Calculated properties

r²SCAN run on amorphous multicomponent oxide with In, Ga and Zn cations in a mole ratio of 1:3:6, O atom (bonded to 2 In and 1 Zn; to 2 In, 1 Ga and 1 Zn without the defect; 2.80 Å from the defect) at an O vacancy (charge +2; the missing O was bonded to 3 In and 1 Zn; nearest metals Zn at 2.4 Å, In at 2.4 Å, In at 2.5 Å, In at 2.7 Å and In at 2.9 Å) (remark: such values missed their lab check; a learned potential made the glass; includes a lasting rearrangement of the glass) finished: electric quadrupole coupling constant C_Q of the O-17 nucleus = 3.64 MHz, ηQ = 0.06
LAK on r2SCAN geometries run on amorphous Ga2O3, O atom (bonded to 3 Ga at 1.88 to 1.91 Å), defect-free, quenched sample 5 (remark: such values missed their lab check; a learned potential made the glass) finished: electric quadrupole coupling constant C_Q of the O-17 nucleus = 4.19 MHz
LAK on r2SCAN geometries run on amorphous In2O3, O atom (bonded to 4 In at 2.15 to 2.34 Å), defect-free, quenched sample 5 (remark: such values missed their lab check; a learned potential made the glass) finished: electric quadrupole coupling constant C_Q of the O-17 nucleus = -3.15 MHz
HSE06 on r2SCAN geometries run on amorphous multicomponent oxide with In, Ga and Zn cations in a mole ratio of 2:3:1, O atom (neighbours Ga at 1.81 Å (which has 3 O), Zn at 1.95 Å (4 O), In at 2.14 Å (5 O); 1.96 Å from the defect) at an O vacancy holding one H (charge +1; as H on metal; the missing O was bonded to 1 In, 2 Ga and 1 Zn; nearest metals Ga at 1.8 Å, Zn at 2.2 Å, In at 2.4 Å, Ga at 3.1 Å and Zn at 3.5 Å) (remark: such values missed their lab check; a learned potential made the glass; includes a lasting rearrangement of the glass) finished: electric quadrupole coupling constant C_Q of the O-17 nucleus = 5.30 MHz, ηQ = 0.21
HSE06 on r2SCAN geometries run on amorphous multicomponent oxide with In, Ga and Zn cations in a mole ratio of 4:1:1, O atom (bonded to 1 In, 1 Ga and 1 Zn; 2.66 Å from the defect) at an O vacancy (charge +2; the missing O was bonded to 2 In and 1 Zn; nearest metals In at 2.3 Å, Zn at 2.4 Å, In at 2.6 Å, Zn at 2.9 Å and In at 3.1 Å) (remark: such values missed their lab check; a learned potential made the glass) finished: electric quadrupole coupling constant C_Q of the O-17 nucleus = 5.34 MHz
r²SCAN run on amorphous Ga-Zn oxide (Ga:Zn = 1:5), O atom (bonded to 1 Ga and 2 Zn; 3.79 Å from the defect) at an O vacancy with one H 2.8 Å away (charge -1; as H on metal; the missing O was bonded to 1 Ga and 2 Zn; the metals nearest to the vacant site are Zn at 1.5 Å, Ga at 1.6 Å, Zn at 1.9 Å, Zn at 3.2 Å and Zn at 3.5 Å) (remark: such values missed their lab check; a learned potential made the glass; metals trap two of the electrons, and in HSE06 such forms are almost never as stable as charge +1) finished: electric quadrupole coupling constant C_Q of the O-17 nucleus = 5.56 MHz, ηQ = 0.49
LAK on r2SCAN geometries run on amorphous multicomponent oxide with In, Ga and Zn cations in a mole ratio of 2:1:3, O atom (bonded to 1 In and 2 Zn; 3.61 Å from the defect) at interstitial H (charge +1; as a hydroxyl; nearest metals Zn at 2.4 Å, Zn at 2.5 Å, Zn at 2.6 Å, Ga at 2.9 Å and Zn at 3.2 Å) (remark: such values missed their lab check; a learned potential made the glass; includes a lasting rearrangement of the glass) finished: electric quadrupole coupling constant C_Q of the O-17 nucleus = -3.24 MHz
r²SCAN run on amorphous In-Ga-Zn oxide (In:Ga:Zn = 1:3:2), O atom (neighbours Ga at 1.83 Å (which has 4 O), Ga at 1.89 Å (4 O), Zn at 2.18 Å (5 O), In at 2.50 Å (6 O); 3.86 Å from the defect) at an O vacancy (charge +2; the missing O was bonded to 3 Ga; nearest metals Ga at 1.9 Å, Ga at 2.1 Å, Ga at 2.4 Å, Ga at 3.3 Å and Ga at 3.3 Å) (remark: such values missed their lab check; a learned potential made the glass; includes a lasting rearrangement of the glass) finished: electric quadrupole coupling constant C_Q of the O-17 nucleus = 2.98 MHz, ηQ = 0.39
HSE06 on r2SCAN geometries run on amorphous multicomponent oxide with In, Ga and Zn cations in a mole ratio of 10:1:1, O atom (bonded to 3 In and 1 Ga; 2.98 Å from the defect) at interstitial H (charge +1; as a hydroxyl; nearest metals In at 2.4 Å, In at 2.6 Å, In at 2.7 Å, In at 2.8 Å and In at 3.1 Å) (remark: such values missed their lab check; a learned potential made the glass) finished: electric quadrupole coupling constant C_Q of the O-17 nucleus = -2.81 MHz
LAK on r2SCAN geometries run on amorphous multicomponent oxide with In, Ga and Zn cations in a mole ratio of 3:1:2, O atom (bonded to 2 In and 2 Ga; 3.92 Å from the defect) at an O vacancy holding two H (charge +2; as one H on metal and a hydroxyl; the missing O was bonded to 4 In; nearest metals In at 2.1 Å, In at 2.3 Å, In at 2.3 Å, In at 2.6 Å and Ga at 3.5 Å) (remark: such values missed their lab check; a learned potential made the glass) finished: electric quadrupole coupling constant C_Q of the O-17 nucleus = -2.24 MHz
HSE06 on r2SCAN geometries run on amorphous Ga-Zn oxide (Ga:Zn = 1:1), O atom (neighbours Ga at 1.81 Å (which has 4 O), Zn at 1.87 Å (3 O), Zn at 1.93 Å (4 O); 3.08 Å from the defect) at an O vacancy (charge +2; the missing O was bonded to 3 Ga; nearest metals Ga at 1.8 Å, Ga at 2.2 Å, Ga at 2.5 Å, Zn at 2.9 Å and Zn at 3.8 Å) (remark: such values missed their lab check; a learned potential made the glass; includes a lasting rearrangement of the glass) finished: electric quadrupole coupling constant C_Q of the O-17 nucleus = 5.40 MHz, ηQ = 0.67
HSE06 on r2SCAN geometries run on In-Zn-O in the amorphous phase (In:Zn at. ratio 1:3), O atom (bonded to 4 Zn; 2.69 Å from the defect) at an O vacancy holding two H (charge 0; as two H on metals; the missing O was bonded to 4 Zn; nearest metals Zn at 1.7 Å, Zn at 2.0 Å, Zn at 2.5 Å, Zn at 3.1 Å and Zn at 3.4 Å) (remark: such values missed their lab check; a learned potential made the glass; includes a lasting rearrangement of the glass) finished: electric quadrupole coupling constant C_Q of the O-17 nucleus = -3.20 MHz
r2SCAN with semicore states run on In-Ga-O in the amorphous phase (In:Ga at. ratio 3:1), O atom (bonded to 3 In and 1 Ga at 2.05 to 2.24 Å), defect-free, quenched sample 5 (remark: such values missed their lab check; a learned potential made the glass) finished: electric quadrupole coupling constant C_Q of the O-17 nucleus = 1.49 MHz
HSE06 on r2SCAN geometries run on In-Ga-O in the amorphous phase (In:Ga at. ratio 2:1), O atom (bonded to 3 In and 1 Ga; 3.26 Å from the defect) at interstitial H (charge +1; as a hydroxyl; nearest metals In at 2.3 Å, In at 2.6 Å, In at 2.7 Å, In at 2.7 Å and Ga at 3.0 Å) (remark: such values missed their lab check; a learned potential made the glass) finished: electric quadrupole coupling constant C_Q of the O-17 nucleus = -3.87 MHz
r²SCAN run on In-Ga-O in the amorphous phase (In:Ga at. ratio 1:2), O atom (bonded to 3 In and 1 Ga; 3.99 Å from the defect) at interstitial H (charge -1; as a hydroxyl; nearest metals In at 2.5 Å, In at 2.5 Å, Ga at 2.5 Å, Ga at 2.6 Å and In at 2.6 Å) (remark: such values missed their lab check; a learned potential made the glass; metals trap two of the electrons, and in HSE06 such forms are almost never as stable as charge +1) finished: electric quadrupole coupling constant C_Q of the O-17 nucleus = 1.63 MHz, ηQ = 0.70
r2SCAN with semicore states run on amorphous multicomponent oxide with In, Ga and Zn cations in a mole ratio of 1:4:1, O atom (bonded to 1 In and 2 Ga at 1.84 to 2.11 Å), defect-free, quenched sample 4 (remark: such values missed their lab check; a learned potential made the glass) finished: electric quadrupole coupling constant C_Q of the O-17 nucleus = 6.22 MHz
HSE06 on r2SCAN geometries run on amorphous multicomponent oxide with In, Ga and Zn cations in a mole ratio of 2:1:2, O atom (bonded to 1 In, 1 Ga and 2 Zn; 3.42 Å from the defect) at interstitial H (charge -1; as a hydroxyl; nearest metals Zn at 2.6 Å, Zn at 2.7 Å, In at 2.7 Å, Ga at 3.0 Å and Zn at 3.2 Å) (remark: such values missed their lab check; a learned potential made the glass; it may ionize in a larger cell; metals trap two of the electrons, and in HSE06 such forms are almost never as stable as charge +1; includes a lasting rearrangement of the glass) finished: electric quadrupole coupling constant C_Q of the O-17 nucleus = -3.82 MHz
LAK on r2SCAN geometries run on amorphous multicomponent oxide with In, Ga and Zn cations in a mole ratio of 3:2:1, O atom (bonded to 1 In, 1 Ga and 1 Zn; 3.52 Å from the defect) at an O vacancy holding one H (charge +1; as H on metal; the missing O was bonded to 3 In; nearest metals In at 2.0 Å, In at 2.5 Å, In at 3.2 Å, In at 3.3 Å and Ga at 3.5 Å) (remark: such values missed their lab check; a learned potential made the glass) finished: electric quadrupole coupling constant C_Q of the O-17 nucleus = 4.57 MHz
r²SCAN run on Ga-Zn-O in the amorphous phase (Ga:Zn at. ratio 2:1), O atom (bonded to 2 Ga and 1 Zn; to 2 Ga and 2 Zn without the defect; 2.47 Å from the defect) at interstitial H (charge -1; as a hydroxyl; nearest metals Ga at 2.4 Å, Zn at 2.5 Å, Zn at 2.6 Å, Zn at 2.6 Å and Ga at 2.7 Å) (remark: such values missed their lab check; a learned potential made the glass; metals trap two of the electrons; includes a lasting rearrangement of the glass) finished: electric quadrupole coupling constant C_Q of the O-17 nucleus = 4.20 MHz, ηQ = 0.21
r²SCAN run on amorphous Ga-Zn oxide (Ga:Zn = 5:1), O atom (bonded to 3 Ga; 3.26 Å from the defect) at interstitial H (charge -1; as a hydroxyl; nearest metals Ga at 2.3 Å, Ga at 2.3 Å, Zn at 3.0 Å, Ga at 3.0 Å and Ga at 3.1 Å) (remark: such values missed their lab check; a learned potential made the glass; the structure isn't a minimum in HSE06; metals trap two of the electrons) finished: electric quadrupole coupling constant C_Q of the O-17 nucleus = 5.75 MHz, ηQ = 0.22
LAK on r2SCAN geometries run on In-Ga-O in the amorphous phase (In:Ga at. ratio 1:1), O atom (neighbours In at 2.05 Å (which has 4 O), In at 2.16 Å (5 O), In at 2.31 Å (6 O), In at 2.35 Å (6 O); 2.18 Å from the defect) at an O vacancy (charge +2; the missing O was bonded to 3 In and 1 Ga; nearest metals In at 2.4 Å, In at 2.4 Å, Ga at 2.5 Å, In at 2.6 Å and Ga at 3.1 Å) (remark: such values missed their lab check; a learned potential made the glass; includes a lasting rearrangement of the glass) finished: electric quadrupole coupling constant C_Q of the O-17 nucleus = 1.49 MHz, ηQ = 0.63
r²SCAN run on In-Zn-O in the amorphous phase (In:Zn at. ratio 1:1), O atom (bonded to 3 In and 1 Zn; to 4 In and 1 Zn without the defect; 3.37 Å from the defect) at an O vacancy (charge +2; the missing O was bonded to 3 In and 1 Zn; nearest metals In at 2.0 Å, Zn at 2.2 Å, In at 2.4 Å, In at 2.5 Å and In at 3.5 Å) (remark: such values missed their lab check; a learned potential made the glass) finished: electric quadrupole coupling constant C_Q of the O-17 nucleus = -2.41 MHz, ηQ = 0.74
LAK on r2SCAN geometries run on amorphous multicomponent oxide with In, Ga and Zn cations in a mole ratio of 1:2:1, O atom (bonded to 1 In, 2 Ga and 1 Zn; 2.82 Å from the defect) at interstitial H (charge -1; as H on metal; nearest metals Zn at 1.6 Å, Zn at 1.8 Å, Zn at 2.9 Å, In at 3.3 Å and Ga at 3.5 Å) (remark: such values missed their lab check; a learned potential made the glass; usually not the lowest form at this charge; includes a lasting rearrangement of the glass) finished: electric quadrupole coupling constant C_Q of the O-17 nucleus = 2.85 MHz
LAK on r2SCAN geometries run on Ga-Zn-O in the amorphous phase (Ga:Zn at. ratio 1:2), O atom (bonded to 2 Ga and 1 Zn; 3.92 Å from the defect) at interstitial H (charge -1; as a hydroxyl; nearest metals Zn at 2.4 Å, Zn at 2.5 Å, Zn at 2.6 Å, Zn at 2.6 Å and Ga at 3.2 Å) (remark: such values missed their lab check; a learned potential made the glass; metals trap two of the electrons, and in HSE06 such forms are almost never as stable as charge +1; includes a lasting rearrangement of the glass) finished: electric quadrupole coupling constant C_Q of the O-17 nucleus = 5.25 MHz
LAK on r2SCAN geometries run on In-Zn-O in the amorphous phase (In:Zn at. ratio 2:1), O atom (bonded to 2 In and 2 Zn at 1.98 to 2.19 Å), defect-free, quenched sample 8 (remark: such values missed their lab check; a learned potential made the glass) finished: electric quadrupole coupling constant C_Q of the O-17 nucleus = -2.17 MHz
r2SCAN with semicore states run on In-Ga-O in the amorphous phase (In:Ga at. ratio 1:5), O atom (bonded to 3 Ga at 1.85 to 1.98 Å), defect-free, quenched sample 8 (remark: such values missed their lab check; a learned potential made the glass) finished: electric quadrupole coupling constant C_Q of the O-17 nucleus = 5.25 MHz
HSE06 on r2SCAN geometries run on In-Zn-O in the amorphous phase (In:Zn at. ratio 5:1), O atom (bonded to 2 In and 1 Zn; to 3 In and 1 Zn without the defect; 3.68 Å from the defect) at interstitial H (charge +1; as a hydroxyl; nearest metals Zn at 2.5 Å, Zn at 2.5 Å, In at 2.7 Å, In at 2.7 Å and In at 2.8 Å) (remark: such values missed their lab check; a learned potential made the glass) finished: electric quadrupole coupling constant C_Q of the O-17 nucleus = -2.75 MHz
r²SCAN run on amorphous multicomponent oxide with In, Ga and Zn cations in a mole ratio of 5:1:3, O atom (of a hydroxyl; neighbours In at 2.12 Å (which has 5 O), In at 2.25 Å (6 O), In at 2.44 Å (6 O); H at 1.042 Å; 1.04 Å from the defect) at interstitial H (charge +1; as a hydroxyl; nearest metals In at 2.6 Å, In at 2.6 Å, In at 2.7 Å, In at 2.7 Å and In at 2.8 Å) (remark: such values missed their lab check; a learned potential made the glass) finished: electric quadrupole coupling constant C_Q of the O-17 nucleus = 3.52 MHz, ηQ = 0.39
r²SCAN run on In-Zn-O in the amorphous phase (In:Zn at. ratio 1:2), O atom (bonded to 4 Zn; 3.11 Å from the defect) at interstitial H (charge -1; as H on metal; nearest metals Zn at 1.8 Å, In at 2.0 Å, Zn at 2.8 Å, Zn at 3.0 Å and In at 3.0 Å) (remark: such values missed their lab check; a learned potential made the glass; usually not the lowest form at this charge) finished: electric quadrupole coupling constant C_Q of the O-17 nucleus = -3.32 MHz, ηQ = 0.45
r²SCAN run on amorphous In-Ga-Zn oxide (In:Ga:Zn = 5:1:6), O atom (bonded to 1 In and 3 Zn; 3.09 Å from the defect) at two interstitial H from a split H2 (charge 0; as one H on metal and a hydroxyl; the metals nearest to either H are Zn at 1.7 Å, Zn at 1.8 Å, In at 2.7 Å, Zn at 2.7 Å and Zn at 2.7 Å) (remark: such values missed their lab check; a learned potential made the glass; the sign means little, as η is near 1) finished: electric quadrupole coupling constant C_Q of the O-17 nucleus = 2.81 MHz, ηQ = 0.97
r²SCAN run on amorphous multicomponent oxide with In, Ga and Zn cations in a mole ratio of 3:1:1, O atom (bonded to 3 In and 1 Zn; 2.71 Å from the defect) at an O vacancy holding one H (charge -1; as H on metal; the missing O was bonded to 2 In, 1 Ga and 1 Zn; nearest metals Zn at 2.0 Å, Ga at 2.1 Å, In at 2.3 Å, In at 2.5 Å and In at 3.2 Å) (remark: such values missed their lab check; a learned potential made the glass; it may ionize in a larger cell; metals trap two of the electrons, and in HSE06 such forms are almost never as stable as charge +1) finished: electric quadrupole coupling constant C_Q of the O-17 nucleus = 3.06 MHz, ηQ = 0.46
HSE06 on r2SCAN geometries run on amorphous multicomponent oxide with In, Ga and Zn cations in a mole ratio of 1:1:4, O atom (bonded to 1 Ga and 2 Zn; 2.54 Å from the defect) at an O vacancy with one H 3.6 Å away (charge -1; as H on metal; the missing O was bonded to 2 In and 2 Zn; the metals nearest to the vacant site are In at 1.8 Å, In at 2.1 Å, Zn at 2.3 Å, Zn at 2.4 Å and In at 3.5 Å) (remark: such values missed their lab check; a learned potential made the glass; it may ionize in a larger cell; metals trap two of the electrons, and in HSE06 such forms are almost never as stable as charge +1) finished: electric quadrupole coupling constant C_Q of the O-17 nucleus = 5.07 MHz